Relaxed structures from a DFT study of CH3OH adsorbed on Ir(111) precovered with 1.9 acac per nm²

They can include metastable forms and reference structures, such as a clean host or a free molecule. Learned potentials proposed many of the starting structures, and made any amorphous part.

A slab (C16H25Ir150O7), relaxed in rev-vdW-DF2 with the first 100 atoms held:
198
Lattice="13.643 0 0 -6.8215 11.8152 0 0 0 30" pbc="T T F"
Ir 1.364 0.788 6
Ir 4.093 0.788 6
Ir 6.821 0.788 6
Ir 9.55 0.788 6
Ir 12.279 0.788 6
Ir 0 3.151 6
Ir 2.729 3.151 6
Ir 5.457 3.151 6
Ir 8.186 3.151 6
Ir 10.914 3.151 6
Ir -1.364 5.514 6
Ir 1.364 5.514 6
Ir 4.093 5.514 6
Ir 6.822 5.514 6
Ir 9.55 5.514 6
Ir -2.729 7.877 6
Ir 0 7.877 6
Ir 2.729 7.877 6
Ir 5.457 7.877 6
Ir 8.186 7.877 6
Ir -4.093 10.24 6
Ir -1.364 10.24 6
Ir 1.364 10.24 6
Ir 4.093 10.24 6
Ir 6.822 10.24 6
Ir 0 0 8.228
Ir 2.729 0 8.228
Ir 5.457 0 8.228
Ir 8.186 0 8.228
Ir 10.914 0 8.228
Ir -1.364 2.363 8.228
Ir 1.364 2.363 8.228
Ir 4.093 2.363 8.228
Ir 6.822 2.363 8.228
Ir 9.55 2.363 8.228
Ir -2.729 4.726 8.228
Ir 0 4.726 8.228
Ir 2.729 4.726 8.228
Ir 5.457 4.726 8.228
Ir 8.186 4.726 8.228
Ir -4.093 7.089 8.228
Ir -1.364 7.089 8.228
Ir 1.364 7.089 8.228
Ir 4.093 7.089 8.228
Ir 6.821 7.089 8.228
Ir -5.457 9.452 8.228
Ir -2.729 9.452 8.228
Ir 0 9.452 8.228
Ir 2.729 9.452 8.228
Ir 5.457 9.452 8.228
Ir 0 1.575 10.456
Ir 2.729 1.575 10.456
Ir 5.457 1.575 10.456
Ir 8.186 1.575 10.456
Ir 10.914 1.575 10.456
Ir -1.364 3.938 10.456
Ir 1.364 3.938 10.456
Ir 4.093 3.938 10.456
Ir 6.822 3.938 10.456
Ir 9.55 3.938 10.456
Ir -2.729 6.301 10.456
Ir 0 6.301 10.456
Ir 2.729 6.301 10.456
Ir 5.457 6.301 10.456
Ir 8.186 6.301 10.456
Ir -4.093 8.665 10.456
Ir -1.364 8.665 10.456
Ir 1.364 8.665 10.456
Ir 4.093 8.665 10.456
Ir 6.821 8.665 10.456
Ir -5.457 11.027 10.456
Ir -2.729 11.027 10.456
Ir 0 11.027 10.456
Ir 2.729 11.027 10.456
Ir 5.457 11.027 10.456
Ir 1.364 0.788 12.684
Ir 4.093 0.788 12.684
Ir 6.821 0.788 12.684
Ir 9.55 0.788 12.684
Ir 12.279 0.788 12.684
Ir 0 3.151 12.684
Ir 2.729 3.151 12.684
Ir 5.457 3.151 12.684
Ir 8.186 3.151 12.684
Ir 10.914 3.151 12.684
Ir -1.364 5.514 12.684
Ir 1.364 5.514 12.684
Ir 4.093 5.514 12.684
Ir 6.822 5.514 12.684
Ir 9.55 5.514 12.684
Ir -2.729 7.877 12.684
Ir 0 7.877 12.684
Ir 2.729 7.877 12.684
Ir 5.457 7.877 12.684
Ir 8.186 7.877 12.684
Ir -4.093 10.24 12.684
Ir -1.364 10.24 12.684
Ir 1.364 10.24 12.684
Ir 4.093 10.24 12.684
Ir 6.822 10.24 12.684
Ir 5.467 0.011 14.907
Ir 8.179 0.008 14.905
Ir 1.363 2.358 14.875
Ir 4.109 2.356 14.918
Ir 6.82 2.358 14.912
Ir 9.541 2.378 14.944
Ir 12.267 2.37 14.902
Ir -2.721 4.722 14.912
Ir -0.008 4.728 14.911
Ir 2.724 4.742 14.902
Ir 5.456 4.735 14.886
Ir 8.204 4.716 14.902
Ir -4.082 7.079 14.893
Ir -1.355 7.075 14.917
Ir 1.37 7.076 14.947
Ir 4.096 7.098 14.904
Ir 6.816 7.102 14.907
Ir -2.722 9.445 14.881
Ir 5.459 9.447 14.909
Ir 8.179 9.443 14.931
Ir 0.007 9.455 14.895
Ir 2.737 9.464 14.929
Ir -6.814 11.807 14.913
Ir -4.097 11.799 14.906
Ir 4.064 11.812 14.91
Ir 5.455 11.07 17.049
Ir 0.002 1.572 17.074
Ir 2.711 1.578 17.062
Ir 5.424 1.558 17.138
Ir 8.163 1.587 17.149
Ir 10.929 1.57 17.069
Ir 1.368 3.885 17.053
Ir 4.08 3.913 17.053
Ir 6.801 3.965 17.052
Ir 9.509 3.951 17.137
Ir 2.714 6.25 17.12
Ir -0.016 6.321 17.128
Ir 8.158 6.308 17.053
Ir -4.06 8.648 17.064
Ir -1.383 8.673 17.08
Ir 1.354 8.654 17.053
Ir 6.835 8.65 17.124
Ir -5.442 11.041 17.14
Ir -2.718 10.999 17.066
Ir 2.74 11.015 17.132
Ir -1.344 3.914 17.164
Ir -2.758 6.292 17.189
Ir 5.444 6.283 17.169
Ir 4.1 8.68 17.15
Ir -0.001 11.005 17.174
O 3.329 5.965 19.039
O 9.65 4.524 19.083
C -2.892 5.362 19.14
C 4.571 6.587 19.122
O 2.119 10.766 19.061
C 0.859 11.331 19.127
C 7.877 1.059 19.195
C -1.634 4.448 19.213
O 0.104 6.1 19.219
C 4.303 8.083 19.232
O 5.593 1.788 19.256
O 6.572 8.867 19.282
O -5.351 10.815 19.323
H 7.579 10.117 19.504
C 5.312 9.034 19.578
H 8.805 1.27 19.75
C -0.433 5.081 19.745
H 3.336 8.289 19.712
C 6.751 1.788 19.766
H -1.895 3.545 19.788
H 0.491 0.749 19.963
H 2.28 0.74 20.034
H 5.506 4.893 20.055
H -3.979 6.955 20.104
H 0.002 9.605 20.088
H 5.499 11.119 20.099
C 1.378 0.135 20.198
C 5.418 5.974 20.224
H 6.422 6.418 20.245
C 0.046 10.692 20.242
C -3.053 6.383 20.256
H -2.208 7.084 20.283
H -0.98 11.084 20.267
C 4.963 10.217 20.432
H 3.885 10.416 20.413
H 7.666 3.383 20.803
H 0.471 3.488 20.811
C 6.957 2.565 21.028
C 0.21 4.545 20.987
H 1.119 5.11 21.225
H -3.121 5.855 21.227
H 4.923 6.143 21.2
H 0.536 10.89 21.215
H -5.48 11.593 21.239
H 6.014 2.983 21.397
H 5.275 9.992 21.469
H 7.43 1.934 21.797
H -0.499 4.567 21.83

A slab (C16H25Ir150O7), relaxed in rev-vdW-DF2 with the first 100 atoms held:
198
Lattice="13.643 0 0 -6.8215 11.8152 0 0 0 30" pbc="T T F"
Ir 1.364 0.788 6
Ir 4.093 0.788 6
Ir 6.821 0.788 6
Ir 9.55 0.788 6
Ir 12.279 0.788 6
Ir 0 3.151 6
Ir 2.729 3.151 6
Ir 5.457 3.151 6
Ir 8.186 3.151 6
Ir 10.914 3.151 6
Ir -1.364 5.514 6
Ir 1.364 5.514 6
Ir 4.093 5.514 6
Ir 6.822 5.514 6
Ir 9.55 5.514 6
Ir -2.729 7.877 6
Ir 0 7.877 6
Ir 2.729 7.877 6
Ir 5.457 7.877 6
Ir 8.186 7.877 6
Ir -4.093 10.24 6
Ir -1.364 10.24 6
Ir 1.364 10.24 6
Ir 4.093 10.24 6
Ir 6.822 10.24 6
Ir 0 0 8.228
Ir 2.729 0 8.228
Ir 5.457 0 8.228
Ir 8.186 0 8.228
Ir 10.914 0 8.228
Ir -1.364 2.363 8.228
Ir 1.364 2.363 8.228
Ir 4.093 2.363 8.228
Ir 6.822 2.363 8.228
Ir 9.55 2.363 8.228
Ir -2.729 4.726 8.228
Ir 0 4.726 8.228
Ir 2.729 4.726 8.228
Ir 5.457 4.726 8.228
Ir 8.186 4.726 8.228
Ir -4.093 7.089 8.228
Ir -1.364 7.089 8.228
Ir 1.364 7.089 8.228
Ir 4.093 7.089 8.228
Ir 6.821 7.089 8.228
Ir -5.457 9.452 8.228
Ir -2.729 9.452 8.228
Ir 0 9.452 8.228
Ir 2.729 9.452 8.228
Ir 5.457 9.452 8.228
Ir 0 1.575 10.456
Ir 2.729 1.575 10.456
Ir 5.457 1.575 10.456
Ir 8.186 1.575 10.456
Ir 10.914 1.575 10.456
Ir -1.364 3.938 10.456
Ir 1.364 3.938 10.456
Ir 4.093 3.938 10.456
Ir 6.822 3.938 10.456
Ir 9.55 3.938 10.456
Ir -2.729 6.301 10.456
Ir 0 6.301 10.456
Ir 2.729 6.301 10.456
Ir 5.457 6.301 10.456
Ir 8.186 6.301 10.456
Ir -4.093 8.665 10.456
Ir -1.364 8.665 10.456
Ir 1.364 8.665 10.456
Ir 4.093 8.665 10.456
Ir 6.821 8.665 10.456
Ir -5.457 11.027 10.456
Ir -2.729 11.027 10.456
Ir 0 11.027 10.456
Ir 2.729 11.027 10.456
Ir 5.457 11.027 10.456
Ir 1.364 0.788 12.684
Ir 4.093 0.788 12.684
Ir 6.821 0.788 12.684
Ir 9.55 0.788 12.684
Ir 12.279 0.788 12.684
Ir 0 3.151 12.684
Ir 2.729 3.151 12.684
Ir 5.457 3.151 12.684
Ir 8.186 3.151 12.684
Ir 10.914 3.151 12.684
Ir -1.364 5.514 12.684
Ir 1.364 5.514 12.684
Ir 4.093 5.514 12.684
Ir 6.822 5.514 12.684
Ir 9.55 5.514 12.684
Ir -2.729 7.877 12.684
Ir 0 7.877 12.684
Ir 2.729 7.877 12.684
Ir 5.457 7.877 12.684
Ir 8.186 7.877 12.684
Ir -4.093 10.24 12.684
Ir -1.364 10.24 12.684
Ir 1.364 10.24 12.684
Ir 4.093 10.24 12.684
Ir 6.822 10.24 12.684
Ir 5.463 0 14.899
Ir -1.363 2.363 14.886
Ir 1.375 2.367 14.886
Ir 4.102 2.357 14.897
Ir 6.819 2.354 14.901
Ir 9.536 2.355 14.888
Ir 0.008 4.731 14.885
Ir 2.739 4.74 14.891
Ir 5.47 4.731 14.938
Ir 8.172 4.722 14.93
Ir 10.911 4.728 14.891
Ir -1.362 7.094 14.884
Ir 1.376 7.104 14.912
Ir 4.091 7.1 14.905
Ir 6.812 7.078 14.941
Ir 9.537 7.096 14.917
Ir -2.741 9.442 14.893
Ir 2.727 9.449 14.923
Ir 8.173 9.438 14.91
Ir 0.006 9.46 14.947
Ir -6.815 11.802 14.936
Ir -4.106 11.803 14.901
Ir 1.352 11.811 14.915
Ir 4.11 11.801 14.912
Ir 5.457 9.448 14.961
Ir -2.728 11.027 17.041
Ir 0.002 1.632 17.064
Ir 2.718 1.59 17.068
Ir 5.428 1.559 17.149
Ir 10.916 1.595 17.066
Ir 1.363 3.941 17.076
Ir 4.064 3.901 17.051
Ir 6.845 3.936 17.104
Ir 9.609 3.934 17.051
Ir -1.353 3.952 17.077
Ir -2.696 6.304 17.074
Ir -0.004 6.283 17.07
Ir 5.44 6.267 17.105
Ir 8.235 6.284 17.107
Ir -1.405 8.638 17.067
Ir 1.326 8.637 17.129
Ir 6.817 8.617 17.14
Ir 0.008 11.024 17.131
Ir -5.425 11.062 17.105
Ir 2.743 11.074 17.067
Ir 5.454 11.071 17.147
Ir 8.197 1.591 17.192
Ir 2.741 6.278 17.185
Ir -4.097 8.719 17.227
Ir 4.058 8.699 17.155
O 7.255 3.562 19.044
C 7.441 2.2 19.125
O 4.922 6.133 19.062
C 3.631 6.627 19.126
O -5.26 10.64 19.115
C 6.016 1.562 19.193
O 8.119 6.226 19.185
C 3.751 8.185 19.2
C 7.369 8.494 19.201
O 1.439 8.797 19.222
C -4.923 9.274 19.151
O -0.259 11.046 19.234
H 6.806 10.967 19.384
O 5.793 11.1 19.368
C 6.013 0.229 19.781
H -0.754 1.327 19.809
H 5.37 2.248 19.763
C 7.556 7.167 19.797
H 4.649 8.442 19.783
C 2.573 8.823 19.773
H 6.653 9.062 19.818
H 11.232 0.677 19.991
C 12.297 0.458 20.143
H 9.343 2.394 20.112
H 2.859 4.861 20.087
H -3.005 9.596 20.069
C 2.856 5.948 20.245
H 8.591 0.781 20.31
C 8.393 1.862 20.262
H 1.812 6.292 20.281
H -3.642 7.956 20.322
C -3.918 9.019 20.263
H 4.287 0.185 21.01
C 5.372 0.013 21.117
C 2.666 9.496 21.11
H 3.432 10.287 21.053
H 12.5 0.241 21.205
H 7.955 2.196 21.222
H 3.344 6.161 21.217
H 6.06 6.831 21.24
C 7.159 6.907 21.216
H -4.342 9.342 21.234
H 1.699 9.929 21.395
H -1.279 10.806 21.476
H 7.584 5.957 21.562
H 5.743 0.748 21.847
H 7.46 7.738 21.871
H 3.003 8.778 21.875

A slab (C16H25Ir150O7), relaxed in rev-vdW-DF2 with the first 100 atoms held:
198
Lattice="13.643 0 0 -6.8215 11.8152 0 0 0 30" pbc="T T F"
Ir 1.364 0.788 6
Ir 4.093 0.788 6
Ir 6.821 0.788 6
Ir 9.55 0.788 6
Ir 12.279 0.788 6
Ir 0 3.151 6
Ir 2.729 3.151 6
Ir 5.457 3.151 6
Ir 8.186 3.151 6
Ir 10.914 3.151 6
Ir -1.364 5.514 6
Ir 1.364 5.514 6
Ir 4.093 5.514 6
Ir 6.822 5.514 6
Ir 9.55 5.514 6
Ir -2.729 7.877 6
Ir 0 7.877 6
Ir 2.729 7.877 6
Ir 5.457 7.877 6
Ir 8.186 7.877 6
Ir -4.093 10.24 6
Ir -1.364 10.24 6
Ir 1.364 10.24 6
Ir 4.093 10.24 6
Ir 6.822 10.24 6
Ir 0 0 8.228
Ir 2.729 0 8.228
Ir 5.457 0 8.228
Ir 8.186 0 8.228
Ir 10.914 0 8.228
Ir -1.364 2.363 8.228
Ir 1.364 2.363 8.228
Ir 4.093 2.363 8.228
Ir 6.822 2.363 8.228
Ir 9.55 2.363 8.228
Ir -2.729 4.726 8.228
Ir 0 4.726 8.228
Ir 2.729 4.726 8.228
Ir 5.457 4.726 8.228
Ir 8.186 4.726 8.228
Ir -4.093 7.089 8.228
Ir -1.364 7.089 8.228
Ir 1.364 7.089 8.228
Ir 4.093 7.089 8.228
Ir 6.821 7.089 8.228
Ir -5.457 9.452 8.228
Ir -2.729 9.452 8.228
Ir 0 9.452 8.228
Ir 2.729 9.452 8.228
Ir 5.457 9.452 8.228
Ir 0 1.575 10.456
Ir 2.729 1.575 10.456
Ir 5.457 1.575 10.456
Ir 8.186 1.575 10.456
Ir 10.914 1.575 10.456
Ir -1.364 3.938 10.456
Ir 1.364 3.938 10.456
Ir 4.093 3.938 10.456
Ir 6.822 3.938 10.456
Ir 9.55 3.938 10.456
Ir -2.729 6.301 10.456
Ir 0 6.301 10.456
Ir 2.729 6.301 10.456
Ir 5.457 6.301 10.456
Ir 8.186 6.301 10.456
Ir -4.093 8.665 10.456
Ir -1.364 8.665 10.456
Ir 1.364 8.665 10.456
Ir 4.093 8.665 10.456
Ir 6.821 8.665 10.456
Ir -5.457 11.027 10.456
Ir -2.729 11.027 10.456
Ir 0 11.027 10.456
Ir 2.729 11.027 10.456
Ir 5.457 11.027 10.456
Ir 1.364 0.788 12.684
Ir 4.093 0.788 12.684
Ir 6.821 0.788 12.684
Ir 9.55 0.788 12.684
Ir 12.279 0.788 12.684
Ir 0 3.151 12.684
Ir 2.729 3.151 12.684
Ir 5.457 3.151 12.684
Ir 8.186 3.151 12.684
Ir 10.914 3.151 12.684
Ir -1.364 5.514 12.684
Ir 1.364 5.514 12.684
Ir 4.093 5.514 12.684
Ir 6.822 5.514 12.684
Ir 9.55 5.514 12.684
Ir -2.729 7.877 12.684
Ir 0 7.877 12.684
Ir 2.729 7.877 12.684
Ir 5.457 7.877 12.684
Ir 8.186 7.877 12.684
Ir -4.093 10.24 12.684
Ir -1.364 10.24 12.684
Ir 1.364 10.24 12.684
Ir 4.093 10.24 12.684
Ir 6.822 10.24 12.684
Ir 5.467 0.011 14.907
Ir 8.179 0.008 14.905
Ir 1.363 2.358 14.875
Ir 4.109 2.356 14.918
Ir 6.82 2.358 14.912
Ir 9.541 2.378 14.944
Ir 12.267 2.37 14.902
Ir -2.721 4.722 14.912
Ir -0.008 4.729 14.911
Ir 2.724 4.742 14.902
Ir 5.456 4.735 14.886
Ir 8.204 4.716 14.902
Ir -4.082 7.079 14.893
Ir -1.355 7.075 14.917
Ir 1.37 7.076 14.947
Ir 4.096 7.098 14.904
Ir 6.815 7.101 14.907
Ir -2.722 9.445 14.881
Ir 5.459 9.447 14.909
Ir 8.179 9.443 14.931
Ir 0.007 9.455 14.895
Ir 2.737 9.464 14.929
Ir -6.814 11.807 14.913
Ir -4.097 11.799 14.906
Ir 4.064 11.812 14.911
Ir 5.455 11.07 17.049
Ir 0.002 1.572 17.074
Ir 2.711 1.578 17.062
Ir 5.424 1.558 17.138
Ir 8.162 1.587 17.149
Ir 10.928 1.57 17.069
Ir 1.367 3.885 17.053
Ir 4.081 3.913 17.053
Ir 6.801 3.965 17.052
Ir 9.508 3.951 17.137
Ir 2.713 6.25 17.12
Ir -0.016 6.321 17.128
Ir 8.158 6.308 17.053
Ir -4.06 8.648 17.064
Ir -1.383 8.673 17.08
Ir 1.354 8.654 17.053
Ir 6.835 8.651 17.124
Ir -5.442 11.041 17.14
Ir -2.718 10.999 17.066
Ir 2.74 11.015 17.132
Ir -1.344 3.915 17.165
Ir -2.759 6.292 17.188
Ir 5.443 6.283 17.17
Ir 4.1 8.68 17.15
Ir -0.001 11.005 17.174
O 3.328 5.966 19.039
O 9.65 4.524 19.083
C -2.893 5.363 19.139
C 4.57 6.588 19.123
O 2.118 10.766 19.061
C 0.858 11.332 19.127
C 7.876 1.059 19.195
C -1.633 4.45 19.213
O 0.104 6.103 19.219
C 4.303 8.084 19.233
O 5.592 1.788 19.255
O 6.571 8.868 19.282
O -5.352 10.816 19.323
H 7.579 10.118 19.505
C 5.312 9.035 19.578
H 8.804 1.27 19.75
C -0.437 5.089 19.749
H 3.336 8.291 19.712
C 6.75 1.788 19.766
H -1.894 3.548 19.789
H 2.28 0.742 20.031
H 0.491 0.751 19.962
H 5.5 4.893 20.057
H -3.982 6.955 20.102
H 0.001 9.605 20.088
H 5.501 11.119 20.102
C 1.378 0.137 20.196
C 5.415 5.975 20.225
H 6.42 6.416 20.246
C 0.045 10.693 20.242
C -3.055 6.384 20.255
H -2.211 7.087 20.282
H -0.982 11.085 20.266
C 4.963 10.219 20.432
H 3.884 10.419 20.409
H 7.664 3.385 20.803
H 0.468 3.509 20.835
C 6.956 2.565 21.028
C 0.195 4.565 21.002
H 1.096 5.139 21.249
H -3.123 5.857 21.227
H 4.92 6.145 21.201
H 0.535 10.891 21.215
H -5.478 11.597 21.238
H 6.012 2.982 21.396
H 5.269 9.991 21.469
H 7.429 1.935 21.797
H -0.525 4.585 21.835

A slab (C16H25Ir150O7), relaxed in rev-vdW-DF2 with the first 100 atoms held:
198
Lattice="13.643 0 0 -6.8215 11.8152 0 0 0 30" pbc="T T F"
Ir 1.364 0.788 6
Ir 4.093 0.788 6
Ir 6.821 0.788 6
Ir 9.55 0.788 6
Ir 12.279 0.788 6
Ir 0 3.151 6
Ir 2.729 3.151 6
Ir 5.457 3.151 6
Ir 8.186 3.151 6
Ir 10.914 3.151 6
Ir -1.364 5.514 6
Ir 1.364 5.514 6
Ir 4.093 5.514 6
Ir 6.822 5.514 6
Ir 9.55 5.514 6
Ir -2.729 7.877 6
Ir 0 7.877 6
Ir 2.729 7.877 6
Ir 5.457 7.877 6
Ir 8.186 7.877 6
Ir -4.093 10.24 6
Ir -1.364 10.24 6
Ir 1.364 10.24 6
Ir 4.093 10.24 6
Ir 6.822 10.24 6
Ir 0 0 8.228
Ir 2.729 0 8.228
Ir 5.457 0 8.228
Ir 8.186 0 8.228
Ir 10.914 0 8.228
Ir -1.364 2.363 8.228
Ir 1.364 2.363 8.228
Ir 4.093 2.363 8.228
Ir 6.822 2.363 8.228
Ir 9.55 2.363 8.228
Ir -2.729 4.726 8.228
Ir 0 4.726 8.228
Ir 2.729 4.726 8.228
Ir 5.457 4.726 8.228
Ir 8.186 4.726 8.228
Ir -4.093 7.089 8.228
Ir -1.364 7.089 8.228
Ir 1.364 7.089 8.228
Ir 4.093 7.089 8.228
Ir 6.821 7.089 8.228
Ir -5.457 9.452 8.228
Ir -2.729 9.452 8.228
Ir 0 9.452 8.228
Ir 2.729 9.452 8.228
Ir 5.457 9.452 8.228
Ir 0 1.575 10.456
Ir 2.729 1.575 10.456
Ir 5.457 1.575 10.456
Ir 8.186 1.575 10.456
Ir 10.914 1.575 10.456
Ir -1.364 3.938 10.456
Ir 1.364 3.938 10.456
Ir 4.093 3.938 10.456
Ir 6.822 3.938 10.456
Ir 9.55 3.938 10.456
Ir -2.729 6.301 10.456
Ir 0 6.301 10.456
Ir 2.729 6.301 10.456
Ir 5.457 6.301 10.456
Ir 8.186 6.301 10.456
Ir -4.093 8.665 10.456
Ir -1.364 8.665 10.456
Ir 1.364 8.665 10.456
Ir 4.093 8.665 10.456
Ir 6.821 8.665 10.456
Ir -5.457 11.027 10.456
Ir -2.729 11.027 10.456
Ir 0 11.027 10.456
Ir 2.729 11.027 10.456
Ir 5.457 11.027 10.456
Ir 1.364 0.788 12.684
Ir 4.093 0.788 12.684
Ir 6.821 0.788 12.684
Ir 9.55 0.788 12.684
Ir 12.279 0.788 12.684
Ir 0 3.151 12.684
Ir 2.729 3.151 12.684
Ir 5.457 3.151 12.684
Ir 8.186 3.151 12.684
Ir 10.914 3.151 12.684
Ir -1.364 5.514 12.684
Ir 1.364 5.514 12.684
Ir 4.093 5.514 12.684
Ir 6.822 5.514 12.684
Ir 9.55 5.514 12.684
Ir -2.729 7.877 12.684
Ir 0 7.877 12.684
Ir 2.729 7.877 12.684
Ir 5.457 7.877 12.684
Ir 8.186 7.877 12.684
Ir -4.093 10.24 12.684
Ir -1.364 10.24 12.684
Ir 1.364 10.24 12.684
Ir 4.093 10.24 12.684
Ir 6.822 10.24 12.684
Ir 8.173 -0.001 14.923
Ir 1.37 2.364 14.891
Ir 4.1 2.359 14.898
Ir 6.822 2.357 14.908
Ir 9.539 2.371 14.93
Ir 12.279 2.36 14.889
Ir 0.012 4.731 14.879
Ir 2.74 4.739 14.893
Ir 10.911 4.724 14.903
Ir -1.36 7.09 14.875
Ir 1.379 7.104 14.911
Ir 4.092 7.099 14.908
Ir 6.806 7.08 14.943
Ir 9.529 7.081 14.91
Ir -2.74 9.444 14.884
Ir 2.728 9.448 14.919
Ir 5.457 9.441 14.933
Ir 8.174 9.438 14.903
Ir 0.009 9.461 14.94
Ir -6.806 11.797 14.93
Ir -4.111 11.803 14.9
Ir -1.361 11.814 14.894
Ir 4.096 11.812 14.876
Ir 5.481 4.729 14.952
Ir 8.184 4.722 14.954
Ir -2.736 11.025 17.027
Ir -0.008 1.598 17.079
Ir 2.712 1.594 17.066
Ir 5.42 1.558 17.129
Ir 10.936 1.563 17.075
Ir -1.32 3.944 17.062
Ir 1.365 3.938 17.079
Ir 4.068 3.904 17.054
Ir 6.843 3.923 17.14
Ir 9.632 3.94 17.109
Ir -2.686 6.33 17.058
Ir -0.001 6.283 17.069
Ir 5.439 6.273 17.106
Ir 8.212 6.315 17.119
Ir -1.392 8.643 17.056
Ir 1.332 8.638 17.126
Ir 6.816 8.671 17.145
Ir 0.004 11.014 17.131
Ir -5.443 11.067 17.145
Ir 2.761 11.073 17.069
Ir 5.445 11.054 17.076
Ir 8.175 1.562 17.201
Ir 2.743 6.283 17.187
Ir -4.084 8.685 17.168
Ir 4.069 8.711 17.159
C 7.373 2.047 19.148
O 4.931 6.151 19.062
C 3.637 6.636 19.127
C -4.79 9.252 19.121
O -4.924 10.623 19.078
C 5.928 1.514 19.189
O 7.256 3.45 19.157
O 9.597 4.203 19.21
O 7.947 6.321 19.195
C 3.752 8.194 19.2
C 7.408 8.641 19.195
O 1.439 8.809 19.222
O -0.413 10.989 19.232
H 8.611 3.908 19.434
C 5.804 0.168 19.73
H 5.299 2.23 19.739
C 7.428 7.305 19.787
H 4.648 8.449 19.786
C 2.572 8.83 19.776
H 6.785 9.336 19.782
H 11.08 2.947 20.014
H -2.201 4.698 19.955
H -2.818 9.248 19.991
H 9.307 1.852 20.143
C 10.65 3.956 20.14
H 2.87 4.868 20.089
C 2.867 5.955 20.249
H -3.707 7.732 20.241
C -3.809 8.825 20.203
H 8.255 0.449 20.311
C 8.265 1.546 20.279
H 1.824 6.299 20.29
H -2.918 11.806 20.638
C -1.857 11.752 20.947
H 3.358 10.361 21.017
C 2.665 9.507 21.11
H 7.895 1.939 21.246
H 10.252 4.079 21.159
H 3.362 6.167 21.217
C 6.97 7.07 21.195
H -4.154 9.198 21.187
H 6.853 5.996 21.379
H 6.021 7.59 21.381
H 1.68 9.866 21.433
H -1.665 10.76 21.373
H 5.132 0.726 21.694
H 7.717 7.492 21.89
H 3.092 8.825 21.862
